At the MVS level, a Co-on-Mg substitution (CoMg) in bridgmanite (MgSiO₃) (Pnma, orthorhombic) (sublattice concentration 1/8) shows a total spin magnetic moment of the cell of 2.999 μB and a largest on-site spin moment of 2.697 μB.
At the GAM level, Mg₅In (Cmmm, orthorhombic) shows a density of states N(E) averaged over approximately E_F ± 0.4 eV of 0.451 states/eV per atom.
According to MACE-MPA-0+D3(BJ) (machine-learned potential), La₆BiSbO₆ (Cm, monoclinic) has a G_VRH of 31.70 GPa, a Hill-averaged Young's modulus of 84.14 GPa, a largest normal-mode wavenumber at the simulation cell's Brillouin-zone center of 439.5 1/cm, an energy of mixing ΔE_mix (reference states: La₃BiO₃ and La₃SbO₃, both in space group C2/m) of 2.347 meV/atom, a ν_VRH of 0.327 and a polycrystalline longitudinal sound velocity of 4.238 km/s.
According to r2SCAN, a neutral vacant Na site (VNa) in NaMnO₄ (P2₁/c, monoclinic) (24 atoms per supercell) has an average outward relaxation of the first-neighbor shell around the defect of 0.060 Å and a max. displacement of host atoms of 0.453 Å.
According to PBEsol, a (110)-oriented surface of TiRu₂Pt₂Al₃ (P4mm, tetragonal) (8.7 Å thick film) has a work function of 4.72 eV.
According to HSEsol, the (311) surface of CaF2 (Fm-3m) (4.9 Å film) has an EA of 1.03 eV.
At the HISS level, a (100)-oriented surface of NbV₆Mo₂ (C2/m, monoclinic) (9.1 Å thick film) shows a calculated E_gap of 0.00 eV.
According to AM05, Nb₃SnS₆ (P6₃22, hexagonal) has a density of states N(E) averaged over approximately E_F ± 0.4 eV of 0.340 states/eV per atom.
At the HSE06 level, a (010)-oriented surface of Sr₂ZnPBi (P2₁/m, monoclinic) (6.7 Å thick film) shows a ⟨d_NN⟩ of 2.672 Å, a film thickness t from the outermost nuclear positions of 5.946 Å and a shortest interatomic contact of 2.208 Å.
According to evGW@r2SCAN, Ag₂HgGeS₄ (I-4, tetragonal) has a calculated E_gap of 1.43 eV.
According to r2SCAN, WRu (Pmma) has a density of states N(E) averaged over approximately E_F ± 0.4 eV of 1.014 states/eV per atom.
According to HSE06, a S-on-Cl substitution (SCl) in a sheet of Li₂HfCl₆ (sublattice concentration 1/24) has a calculated width of the largest electronic gap close to E_F of 2.550 eV, a calculated gap between the highest occupied and lowest unoccupied levels of 1.844 eV, a total spin magnetic moment of the cell of 1 μB and a largest on-site spin moment of 0.665 μB.